At the rev-vdW-DF2 level, the band of the O-H stretch of OH bonded to Hf (the lower in wavenumber of 2 such; one mode per cell) at the reacting site before the step O-H* + O-Hf(OH)3* → (O)2Hf(OH)2* + H2O (earlier: HfCl4 binds at O-H and loses Cl as HCl, then H2O replaces the grafted group's Cl with OH, releasing HCl (three times)) on amorphous SiO2 with a surface OH density of 4.1 nm⁻² (simulation cell of 1.5 nm²) (remark: such values missed their lab check in r2SCAN+rVV10; one small patch, and a learned potential made the glass) shows a harmonic vibrational frequency of 3703 1/cm.
According to DFT-PBEsol, the band of the antisymmetric Hf-O stretch of O bonded to three Hf (mixed with the skeletal bend at Hf bonded to two Cl and four O; Hf-O stretch of O bonded to two Hf; one mode per cell) at the reacting site after the step O-H* + O-HfCl3* → (O)2HfCl2* + HCl (earlier: HfCl4 binds at O-H and loses Cl as HCl) on amorphous HfO2 with a surface OH density of 6.7 nm⁻² (simulation cell of 1.2 nm²) (remark: such values missed their lab check in r2SCAN+rVV10; one small patch, and a learned potential made the glass; the product may have lower forms) has a harmonic vibrational frequency of 721 1/cm.
According to DFT-PBEsol, the band of the bend of SiH bonded to three Si (2 modes per cell) at the reacting site after the step Cl* + H* → HCl(g) (at two top atoms that face each other across a trough (Ge-Cl and Ge-H)) on Si(110) slab with H atoms on the remaining surface sites (simulation cell of 1.3 nm²) (remark: the product may have lower forms) has an intensity-weighted centroid of the harmonic frequencies of 579 1/cm.
According to HSE06 at r2SCAN's lattice, silicon substituting for aluminum next to calcium substituting for aluminum in sapphire (aluminium oxide) (charge -2, C1 symmetry, local vibrational mode: the only one, mainly a stretch of O-Si) (remark: its lab check passed, but had no case like this) has a harmonic frequency of 941 1/cm.